Calculated properties

ordered Hf0.5Ti1.5CN (P4/mmm), neutral vacant titanium site (Va_Ti) (next to 2 C and 4 N), 32-atom cell, from the pure elements
functional: PET-OMat-S (machine-learned potential)
defect formation energy: 4.6 eV

Al1 Fe8 (I4/mmm), neutral hydrogen interstitial (H_i), 27-atom cell, Al-rich
functional: DFT (r2SCAN)
defect formation energy: 0.1 eV

Ag8CuIn3 (P3m1), neutral Ag-on-Cu antisite, 48-atom cell, from the pure elements
functional: hybrid DFT (HSE06)
remark: doubtful: it includes the strain energy of another functional's geometry
defect formation energy: -0.4 eV

ordered GaP0.125As0.5Sb0.375 (Cm), neutral antimony antisite on the gallium site (Sb_Ga) (site 5 of 8), 32-atom cell, from the pure elements
functional: DFT (r2SCAN)
defect formation energy: 2.2 eV